Simulation summary

Si1 Te3 Y1, neutral point defect Si<sub>Te</sub> in a sheet, 40-atom cell; HSE06; theoretical largest eigenvalue gap in the neighborhood of the Fermi level: 1.384 eV; theoretical ε(lowest unoccupied) − ε(highest occupied): 1.384 eV; total spin magnetic moment of the cell: 2 μ_B; largest single-site spin moment (m<sub>max</sub>): 0.559 μ_B